Simulation summary

According to GFN1-xTB (tight binding), a neutral W interstitial in W3VS8 (space group Pmm2) (24-atom cell) (remark: doubtful: the cells may differ in a second way, such as a distortion that only some of them made, so their differences needn't come from the stated change) has a N(E) within ~0.4 eV of E$_F$ of 0.489 states/eV per atom. According to DFT-PBE, a neutral hafnium-on-bismuth antisite in BiHfPd (space group I4mm) (27-atom supercell) has a N(E) within ~0.4 eV of E$_F$ of 0.623 states/eV per atom. According to PBE+D3(BJ), AgMg$_2$Zn (space group Fm-3m) has a N(E) within ~0.4 eV of E$_F$ of 0.281 states/eV per atom. According to DFT-PBE, Ba$_2$Pt$_3$Sb$_3$Sr (space group R32) has a N(E) within ~0.4 eV of E$_F$ of 0.543 states/eV per atom. At the DFT-PBEsol level, V3C2F (space group P-4m2) shows a N(E) within ~0.4 eV of E$_F$ of 0.883 states/eV per atom, a spin polarisation near the Fermi level of 12.81 % and a maximum site-projected spin moment of 0.543 μ_B. At the DFT-PBEsol level, a tungsten substitutional on molybdenum (site 1 of 3) in MoN$_2$Ti (space group P-6) (1/9 substitution) shows a N(E) within ~0.4 eV of E$_F$ of 0.287 states/eV per atom. According to DFT (LDA), rock-salt CZr has a N(E) within ~0.4 eV of E$_F$ of 0.158 states/eV per atom. According to DFT-PBEsol, Nb2ZrC3 (space group P-3m1) has a N(E) within ~0.4 eV of E$_F$ of 0.310 states/eV per atom. At the DFT-PBE level, a carbon substitutional on nitrogen (next to 2 Hf and 4 Ti) in HfN$_2$Ti (space group Pmmm) (biaxial ε$_∥$ = +0.5% in (100) ({110} in cubic indices), 1/16 substitution) shows a N(E) within ~0.4 eV of E$_F$ of 0.380 states/eV per atom. According to DFT-r2SCAN, an arsenic substitutional on selenium (next to 2 Ge and 1 Sn) in GeSe$_4$Sn (space group P2/m) (1/16 substitution) has a N(E) within ~0.4 eV of E$_F$ of 0.232 states/eV per atom. At the revPBE level, a neutral tungsten vacancy in HfW$_4$Zr (space group F-43m) (24-atom supercell) shows a N(E) within ~0.4 eV of E$_F$ of 0.737 states/eV per atom. At the DFT-PBE level, a neutral titanium vacancy in C$_2$TiW (space group R-3m) (28-atom supercell) shows a N(E) within ~0.4 eV of E$_F$ of 0.299 states/eV per atom. At the DFT-PBEsol level, MoNb (space group Cmm2) shows a N(E) within ~0.4 eV of E$_F$ of 0.703 states/eV per atom. At the optB88-vdW level, MoS$_4$Ta (space group P-6m2) shows a N(E) within ~0.4 eV of E$_F$ of 0.335 states/eV per atom. At the DFT (LDA) level, CsCl-type AgLi shows a N(E) within ~0.4 eV of E$_F$ of 0.274 states/eV per atom. At the rVV10 level, TiGa3 (space group Pm-3m) shows a N(E) within ~0.4 eV of E$_F$ of 0.541 states/eV per atom. At the DFT-PBE level, a neutral Y vacancy in LaYB4C4 (space group P4/m) (40-atom cell) shows a N(E) within ~0.4 eV of E$_F$ of 0.139 states/eV per atom. At the DFT-r2SCAN level, a hafnium substitutional on thorium in Cr$_2$Si$_2$Th (space group I4/mmm) (1/5 substitution) shows a N(E) within ~0.4 eV of E$_F$ of 0.487 states/eV per atom, a total spin moment m$_s$ of the cell of 0.000 μ_B and a maximum site-projected spin moment of 2.706 μ_B. According to DFT-PBE, O$_5$PW (space group P4/nmm) (remark: doubtful) has a N(E) within ~0.4 eV of E$_F$ of 0.374 states/eV per atom. At the DFT-PBEsol level, a zinc substitutional on platinum (5-fold site) in MoPt$_2$Si$_3$ (space group Pmc2$_1$) (1/8 substitution) shows a N(E) within ~0.4 eV of E$_F$ of 0.265 states/eV per atom. According to PBE+D3(BJ), Br substituting for S (site 3 of 3) in NbMoS3Se (space group P3m1) (1 in 12) has a N(E) within ~0.4 eV of E$_F$ of 0.282 states/eV per atom. According to DFT (LDA), IrTe$_2$ (space group C2/m) ((11-20) biaxial strain, ε$_∥$ = +0.75%) has a N(E) within ~0.4 eV of E$_F$ of 0.538 states/eV per atom. According to BLYP, O$_4$RuTa (space group Pmmm) has a N(E) within ~0.4 eV of E$_F$ of 0.585 states/eV per atom. According to vdW-DF-cx, PdSe2 (space group Pa-3) has a N(E) within ~0.4 eV of E$_F$ of 0.567 states/eV per atom. At the DFT-PBEsol level, a neutral gold vacancy in AuZn (space group P6$_3$/mmc) (32-atom supercell) (remark: doubtful: the k-mesh, or the interpolation on it, may be too coarse) shows a N(E) within ~0.4 eV of E$_F$ of 0.277 states/eV per atom. At the DFT-PBE level, a neutral H interstitial in tetragonal WSi2 (space group I4/mmm) (under +1% of biaxial strain in the (001) plane, 27-atom cell) shows a N(E) within ~0.4 eV of E$_F$ of 0.150 states/eV per atom. According to PW91, Zr (space group Cmcm) has a N(E) within ~0.4 eV of E$_F$ of 1.131 states/eV per atom. At the DFT (LDA) level, HfNbO₈Ti₂ (space group P1, #1) (remark: doubtful) shows a N(E) within ~0.4 eV of E$_F$ of 0.297 states/eV per atom. At the DFT-PBE level, TaHf5CN5 (space group P3m1) shows a N(E) within ~0.4 eV of E$_F$ of 0.275 states/eV per atom. At the DFT-PBE level, a sheet of ZrTaSe4 shows a N(E) within ~0.4 eV of E$_F$ of 0.416 states/eV per atom. According to AM05, BC$_2$Hg$_3$Ru$_9$ (space group P-3m1) has a N(E) within ~0.4 eV of E$_F$ of 1.209 states/eV per atom and a maximum site-projected spin moment of 0.001 μ_B. At the DFT-PBE level, MoTe$_4$W (space group P2$_1$/m) shows a N(E) within ~0.4 eV of E$_F$ of 0.317 states/eV per atom.